At the r2SCAN level, Cs3LiAu4 (space group Pmmn) shows a mass per unit volume of 6.66 g/cm3, a decomposition energy ΔE_d (compound minus competing phases) of 99 meV atom⁻¹ and a cohesive energy of 2.47 eV/atom.
According to PBE, cubic Sc3CrN4 (space group #221) has a mass per unit volume of 4.66 g/cm3, a decomposition energy ΔE_d (compound minus competing phases) of 62 meV atom⁻¹ and a cohesive energy of 6.19 eV/atom.
At the r2SCAN+rVV10 level, trigonal La4Sn2BrCl3 (space group #164) shows a mass per unit volume of 5.20 g/cm3, a decomposition energy ΔE_d (compound minus competing phases) of 33 meV atom⁻¹ and a cohesive energy of 4.80 eV/atom.
According to PBE, trigonal PtAu5In4 (space group #156) has a mass per unit volume of 12.67 g/cm3, a decomposition energy ΔE_d (compound minus competing phases) of 17 meV atom⁻¹, a cohesive energy of 3.22 eV/atom and an electronic density of states at the Fermi level N(E_F) of 0.32 per eV per atom.